Computed values

single Pb atom on a freestanding h-BN monolayer with a tetravacancy made by removing one boron atom and its three nearest neighbours by RPBE on r²SCAN+rVV10 geometries (remark: not checked against measurements; the path didn't fully converge; assumes that the spin changes freely) => energy barrier for passing through the monolayer from the landing site 3.53 eV
bare α-Al2O3(0001), surface O atom (bonded to 2 Al, and to Si of the adsorbate; 0.5 Å above the adsorbate-free surface's top heavy atom) beside reacted SiMe2(NMe2)2 (split into C4H12NSi (on Al and O) and C2H6N (on Al)), coverage 0.73 per nm² by r²SCAN+rVV10 (remark: other products may be lower) => d_min(O–Al) 1.91 Å, max. O-Al bond distance 2.06 Å, O(surface)-Si(adsorbate) bond distance 1.69 Å
InF₃ (011̄2), ligand transfer F* + Hacac → acac* + HF, which hands acac to a top In atom (originally bonded to 6 F), 1.17 nm² cell by transition-state theory on ωB97M-V//r²SCAN+rVV10 (remark: r2SCAN+rVV10 missed its lab check on barriers; the barrier may be largely the molecule's release from another site; the products lie above the transition state) => log10 of the first-order rate constant in s⁻¹ for reaction of the adsorbed reactant at 150 °C 5.5, log10 of the first-order rate constant in s⁻¹ for reaction of the adsorbed reactant at 250 °C 7.0, log10 of the first-order rate constant in s⁻¹ for reaction of the adsorbed reactant at 350 °C 8.1
amorphous 1:1:4 indium-gallium-zinc oxide, O atom (bonded to 2 In, 1 Ga and 1 Zn; 3.06 Å from the defect) at interstitial H (charge -1; as H on metal; nearest metals Zn at 1.6 Å, Zn at 1.8 Å, In at 2.9 Å, Zn at 3.0 Å and In at 3.3 Å) by LAK on r²SCAN geometries (remark: such values missed their lab check; a learned potential made the glass; usually not the lowest form at this charge) => ¹⁷O NMR quadrupolar coupling parameter C_Q -2.61 MHz
orthorhombic (Pca2_1) Hf₀.₅Zr₀.₅O₂(111) ferroelectric capacitor with Ru(0001) electrodes at zero bias, 6 cation planes thick, ordered alloy, hcp Ru strained to fit the film, abrupt single-domain model, polarization counted from cubic fluorite, with Nb in place of all the outermost cations and 1/2 O added for each outermost cation at its top interface, polarized away from the top interface by PBEsol on r²SCAN+rVV10 geometries (remark: not checked against measurements) => Δ(E_CBM − E_F) at the top interface relative to the stoichiometric termination -0.33 eV
gas-phase reaction [ZnMe2]2 → 2 ZnMe2 by ωB97M-V//PBE0-D3(BJ) (remark: not checked against measurements; the dimer is a loose pair) => reaction enthalpy for dissociation at 298 K 8.0 kJ mol⁻¹, Gibbs free energy of reaction at 298 K and 1 bar -27 kJ mol⁻¹, Gibbs free energy of reaction at 500 K and 1 bar -56 kJ mol⁻¹, Gibbs free energy of reaction at 700 K and 1 bar -86 kJ mol⁻¹
amorphous 5:1:3 indium-gallium-zinc oxide, H atom (neighbours In at 1.96 Å (which has 5 O), In at 1.99 Å (5 O); nearest O at 2.81 and 2.82 Å) at an O vacancy holding two H (charge +2; as one H on metal and a hydroxyl; the missing O was bonded to 2 In and 1 Zn; nearest metals In at 2.0 Å, In at 2.1 Å, Zn at 2.3 Å, In at 3.2 Å and Zn at 3.3 Å) by HSE06 on r²SCAN geometries (remark: such values missed their lab check, which had only other elements; a learned potential made the glass) => C_Q (e²qQ/h) of ²H 0.048 MHz, EFG asymmetry parameter η 0.27
O₂_i molecule in a-In-Ga-Zn-O at an In:Ga:Zn atomic ratio of 1:1:2, at a site beside a void where it rests at charge 0 as a triplet O2 molecule, with O bonded to no metal, and O bonded to Zn at 2.36 Å, Zn at 2.44 Å by HSE06 (relaxed in HSE06) (remark: a learned potential made the glass; not checked against measurements, and a related check on crystals missed; one site in one model) => defect correlation energy U_eff -0.09 eV
intermediate in the aqueous cleavage of the Si-N bond of Si(OH)2-NH in the ring Si(OH)2NH(SiH2NH) (a cluster model of silicon nitride) by HF with H3O⁺, 3 further explicit waters, etchant at 1 mol/L, its parts already together, associative path; at this point: adduct by B3LYP-D4/C-PCM => Si-N bond distance (bond to the leaving group) 2.070 Å, new-bond length d(Si–F) 1.675 Å, bond angle between the newly attached and departing groups 176 degrees
RhHg2 (P4/mmm), r2SCAN structure by HSE06 + Boltzmann transport with a constant relaxation time (remark: the same calculation in r2SCAN missed its lab check on Hall coefficients for a constant mean free path; a component's sign depends on the scattering that is assumed) => normal Hall coefficient at 295 K (low field along a, negative for n-type conduction) -1.85 ×10⁻¹⁰ m³/C, low-field ordinary Hall coeff. (295 K, B ∥ c, n-type negative) -0.314 ×10⁻¹⁰ m³/C, direction-averaged initial slope dρ_H/dB of the ordinary Hall resistivity at 295 K (negative if electron-like) -1.34 ×10⁻¹⁰ m³/C
reaction Al(CH3)3* → Al(CH3)2* + CH3* on Al-terminated θ-CuAl2(001) precovered with 15.7 Al per nm², 1.46 nm² cell by harmonic transition-state theory on RPBE//rev-vdW-DF2 (remark: the surface itself rearranges) => common logarithm of the rate constant of the back reaction in s⁻¹ per site, at 300 °C and unit coverages 6.0, log10 of the reaction probability per incident gas molecule at 300 °C -4.9
bilayer 3R-MoS₂ with stacking sequence AbA-BcB from bottom to top, under a vertical pressure of 2 GPa, sites lettered from the bottom, anions in capitals by HSE06-D3(BJ) on r²SCAN+rVV10 geometries (remark: not checked against measurements) => dipole potential step (upper vacuum relative to lower vacuum) -77.5 mV